First-principles data

r2SCAN on HSE06 geometries gives a Si–N defect pair (Si<sub>Al</sub>–N<sub>O</sub>) in theta-Al<sub>2</sub>O<sub>3</sub> in C2/m (q = +1, S = 1/2, Al site (4 O neighbors, d<sub>avg</sub> = 1.77 Å) and O site (3 Al neighbors, d<sub>avg</sub> = 1.79 Å), point group ~C1) a total spin-up minus spin-down population of the Al atoms of -0.01 electrons, a total spin-up minus spin-down population of the N atoms of 0.81 electrons, a total spin-up minus spin-down population of the O atoms of 0.20 electrons and a total spin-up minus spin-down population of the Si atoms of 0.00 electrons. PBEsol on HSE06 geometries predicts that Ir replacing Al (Ir<sub>Al</sub>) in AlN (defect charge -1, electron spin 3/2, point symmetry close to C_3v) has a total spin-up minus spin-down population of the Al atoms of 0.30 electrons, a total spin-up minus spin-down population of the Ir atoms of 1.72 electrons and a total spin-up minus spin-down population of the N atoms of 0.98 electrons. HSE06 hybrid DFT predicts that a Li–Al defect pair (Li<sub>Ga</sub>–Al<sub>Ga</sub>) in monoclinic Ga<sub>2</sub>O<sub>3</sub> (net charge +1, electron spin 3/2, host Ga sites with 4 bonds to O averaging 1.84 Å and 6 averaging 2.00 Å, symmetry close to C1) (remark: the ground state is unsure) has a total spin-up minus spin-down population of the Al atoms of -0.01 electrons, a total spin-up minus spin-down population of the Ga atoms of -0.05 electrons, a total spin-up minus spin-down population of the Li atoms of -0.01 electrons and a total spin-up minus spin-down population of the O atoms of 3.06 electrons.